DFT results

Within ωB97M-V//ωB97X-D3(BJ), the reaction WSCl3⁺(g) → WCl3(g) + S⁺(g) (remark: not checked against measurements) is found to have a 0 K dissociation energy of 7.32 eV.
V_{Si}–O_{C} in 4H-silicon carbide (hk configuration, C(h) and Si(k) sites, total magnetic moment 1 μ_B for q = +1 and 2 μ_B for q = 0) was studied in HISS (remark: may be a broken-symmetry spin state), where its mass-weighted lattice relaxation ΔQ between the +1 and 0 charge states equals 0.82 amu^½ Å and its maximum atomic displacement between charge states +1 and 0 equals 0.11 angstrom.
Within PBEsol on r²SCAN+rVV10 geometries, Sr on the Zr sublattice at the 180° domain boundary on (010) in polar orthorhombic ZrO2 (Pca2_1, No. 29) (same tetragonal distortion in both domains, no polar-layer offset, q = -2, defect at nonpolar parent coordinates (0, 0, 0), 54 Å² of DW per defect) (remark: not checked against measurements; the periodic cell distorts the wall's potential step; the wall slides freely from some places; uncorrected for its images' field, which can attract the wall) is found to have an Eb to the domain wall (positive if attractive) of 0.206 eV.
A Ga atom (bonded to 5 O; 3.50 Å from the defect) at an O vacancy holding one H (charge +1; as H on metal; the missing O was bonded to 1 Ga and 3 Zn; nearest metals Ga at 1.8 Å, Zn at 1.9 Å, Zn at 2.9 Å, Zn at 3.1 Å and Ga at 3.3 Å) in amorphous InGaZnO4 quenched at 3 K/ps was studied in DFT (r2SCAN) (remark: not checked against measurements; a learned potential made the glass; includes a lasting rearrangement of the glass; without the cell's charged background, about 0.2 eV higher per unit of positive charge; with the core hole its sign may differ), where its initial-state contribution to the Ga 1s binding energy shift from the average over Ga atoms in the defect-free film equals 0.03 eV and its change in the atom's initial-state Ga 1s binding energy on introducing the defect equals 0.02 eV.
Cl_{Si} in diamond cubic silicon (#227) was studied in r²SCAN with HSE06 band edges, where its trap level Et − Ev (+/0) equals 0.80 eV and its donor ionization energy (+/0) equals 0.34 eV.
Within r²SCAN+rVV10, EtI adsorbed on amorphous SiO2 with 4.1 F per nm² (molecular adsorption, coverage 0.69 nm⁻²) (remark: one small patch, and a learned potential made the glass; the surface is metastable, as it has a lower form) is found to have a shortest non-bonded adsorbate I to surface F distance of 3.22 angstrom, a largest adsorption-induced change in C-H bond length of 0.002 angstrom, a largest adsorption-induced change in I-C bond length of 0.001 angstrom and a largest adsorption-induced change in C-C bond length of -0.001 angstrom.
Ar_{i} in ferroelectric orthorhombic hafnium oxide was studied in hybrid DFT (HSE06) (remark: the carriers may be the host's own; a lower state may be missing; the host's gap may be too narrow; the guest may have taken a host atom's site; this method missed its lab check), where its trap level Et − Ev (2+/0) equals 1.68 eV and its trap depth Ec − Et (2+/0) equals 4.39 eV.
Within rev-vdW-DF2//r²SCAN+rVV10, the etch step *MoCl2 + *Cl → MoCl3(g) (the Mo is an adatom, and takes Cl from the terrace) on Mo(110) with 0.9×10¹⁴ Cl/cm² on its terrace (1.12 nm² slab cell) (remark: not checked against measurements; other bonds change too; the open-shell product is less sure) is found to have a ΔE_rxn (to separated products) of 5.96 eV, a product desorption energy of 5.34 eV and an energy to desorb the gaseous product from its lowest-energy adsorbed form found of 5.25 eV.
the H-transfer step from adsorbed CF3C(O)CCOH to the Ir(211) surface, CF3C(O)CCOH* → CF3C(O)CCO* + H* was studied in rev-vdW-DF2 (remark: not checked against measurements), where its ΔE_rxn (species adsorbed separately) equals -0.48 eV.
Within harmonic transition-state theory on RPBE//rev-vdW-DF2, cleavage of hydrogen from surface-bound RuH(PF3)2, with Ru(PF3)2 and H both staying adsorbed, on RuAl(100) terminated by aluminum is found to have a lg(k_fwd/s⁻¹) at 200 °C of 4.1, a lg(k_fwd/s⁻¹) at 300 °C of 5.7, a lg(k_fwd/s⁻¹) at 400 °C of 6.8 and a common logarithm of the rate constant of the back reaction in s⁻¹ per site, at 300 °C and unit coverages of 7.6.
Within rev-vdW-DF2//r²SCAN+rVV10, the reaction SiH2Cl2(g) → SiH2Cl* + Cl* (dissociative adsorption) at the two atoms of one dimer (bare Si and bare Si) on otherwise hydrogen-covered Si0.75Ge0.25(001)-(2×1) surface (in-plane supercell area 2.41 nm²) (remark: not checked against measurements; one random arrangement of the alloy) is found to have an adsorption energy before reaction (negative if bound) of -0.38 eV and a reaction energy ΔE, separated reactants → product of -2.21 eV.
Dimethylbis(methylcyclopentadienyl)hafnium adsorbed on a full inhibitor layer of acetic acid (bound by AcOH + NH2* → C2H3O2* + NH3; 4.3 per nm²), less one molecule per cell, on amorphous Si3N4 with surface densities of 4.3 NH2 and 4.3 NH per nm² (in-plane cell area 1.16 nm²) was studied in HSE06-D3(BJ)//r²SCAN+rVV10 (remark: not checked against measurements; crowded by its periodic images; one patch of a glass that a learned potential made; the slab has a lower form), where its adsorption energy of the intact molecule, negative when bound equals -0.98 eV.
Within RPBE//rev-vdW-DF2, the reaction 6 AlH3(N(CH3)3)(g) + 1/2 [ScI3]2(g) → Al3Sc(s) + 3 AlI(g) + 6 N(CH3)3(g) + 9 H2(g) (remark: this method missed its lab check, putting depositions too far uphill) is found to have a reaction energy from total electronic energies of 3.04 eV, a ΔrG at 200 °C, pi = 1 bar for every gas of -4.32 eV, a ΔrG at 300 °C, pi = 1 bar for every gas of -5.74 eV and a ΔrG at 400 °C, pi = 1 bar for every gas of -7.17 eV.
the reaction CCHC* → CHC* + C* on Co(0001) was studied in harmonic transition-state theory on RPBE//rev-vdW-DF2 (remark: the barrier may be too low, as DFT didn't follow the whole path), where its lg(k_fwd/s⁻¹) at 200 °C equals 1.0, its lg(k_fwd/s⁻¹) at 300 °C equals 3.2, its lg(k_fwd/s⁻¹) at 400 °C equals 4.7 and its common logarithm of the rate constant of the back reaction in s⁻¹ per site, at 300 °C and unit coverages equals 4.8.
Within RPBE//rev-vdW-DF2, cyclo-[C(C(C)(CH3))CHCHC(CO)CHCH] on Ru(10-11) (remark: the same calculation in rev-vdW-DF2 missed its lab check) is found to have a reaction energy to form it from the gases CH4, H2O and H2 of 11.64 eV.
Within RPBE ΔSCF on r²SCAN+rVV10 geometries, a Si atom (bonded to 2 Cl, and to 3 Cu of the surface) of intact adsorbed SiCl2 on adsorbate-free Cu (111) facet (adsorbate coverage of 1.14 per nm²) (remark: not checked against measurements; at best metastable, as a reacted form is lower) is found to have an EB(Si 2p3/2) + Φ(adsorbate-free surface) − EB(Si 2p3/2 of Si bonded to 2 Cl in gas-phase SiCl2) of -4.06 eV.
a bilayer of α-In2Se3 (fourfold side down) on α-In2Se3 (fourfold side up) sliding from AcBbA BcCaB to AcBbA CaAbC stacking (at +2% biaxial strain, sites lettered from the bottom, anions in capitals) was studied in rev-vdW-DF2 (remark: not checked against measurements), where its C11 (2D, monolayer) equals 57.4 N/m and its C12 (2D, monolayer) equals 21.7 N/m.
Within PBE0-D3(BJ)//ωB97X-D3(BJ), the ionizing electron–Al(O2CH)2 collision in the gas phase that yields the Al(O2CH) cation, a neutral O2CH fragment and 2 free electrons (remark: not checked against measurements) is found to have an Eth (thermochemical, 0 K) of 12.02 eV.
Within r²SCAN+rVV10, the reaction Si-C + HF → Si-F + H-C of one molecule with one Si-C bond in H-free amorphous silicon oxycarbide with 9 at.% C (Si42C10O64 model) (at one 1.89 Å bond picked as typical, with the attacked Si bonded to 3 O and 1 C, and the leaving C to 4 Si at angles of 107°, 114° and 117° to the bond, in the product) (remark: the glass is a bond-switching model) is found to have a leaving-group distance d(Si–C_lg) at the attacked Si of 3.10 angstrom, a Si(attacked)–F(molecule) distance of 1.63 angstrom, a r(F_mol···H_transferred) of 1.97 angstrom and an interatomic distance between the departing C and the migrating H of 1.07 angstrom.
substitutional N on an O site with added F near the amorphous Al2O3/amorphous InGaZnO4 interface (2.5 Å into the a-InGaZnO4 from interface 1) was studied in HISS (remark: one site in one model; includes a wider rearrangement of the stack; an unsure charge correction; not checked against measurements), where its Eb(F) at constant q = -1 (vs. free F atom, Eb > 0 means bound) equals 3.30 eV and its binding energy with respect to atomic F (positive = exothermic binding) at EF = EC of amorphous InGaZnO4 equals 4.76 eV.